First-principles data

monoclinic ZrO2 (P21/c), polar-phase (111) in-plane lattice, ε∥ = -1%, this phase in its lowest-energy epitaxial orientation; r²SCAN+rVV10 (remark: the monoclinic phase is strongly distorted); mean BEC of Zr: 5.34 e; mean BEC of O: -2.67 e
Zr-doped monoclinic HfO2 (space group P21/c), 75% of cation sites, with the dopants filling adjacent cation planes one after another normal to the b axis of the polar phase, fully relaxed Zr24Hf8O64 supercell; r²SCAN+rVV10; mean BEC of Zr: 5.27 e; mean BEC of Hf: 5.23 e; mean BEC of O: -2.63 e